Simulation summary

## NbC (space group Cmcm, No. 63)
r²SCAN+SOC results
D(E) averaged from about 0.2 eV below to about 0.2 eV above E_F: 0.346 states/eV per atom
mean Fermi velocity ⟨v_F⟩: 5.729 10⁵ m/s

## MoTa (space group Cmmm, No. 65)
LAK results
D(E) averaged from about 0.2 eV below to about 0.2 eV above E_F: 0.776 states/eV per atom
mean Fermi velocity ⟨v_F⟩: 6.126 10⁵ m/s